r2SCAN run on Li2Si2O5 in Ccc2 finished: powder d = 0.11 pm/V, largest d with pump and harmonic polarised alike = 0.18 pm/V